At the r2SCAN+rVV10 level, a neutral arsenic vacancy in Ba8As4Br3Cl (R-3m) (site 3a at 0 0 0, As-rich) shows a formation energy of 3.65 eV.

According to r2SCAN, a neutral potassium vacancy in KPr(SO4)2 (P-1) (K-rich) has a formation energy of 6.48 eV.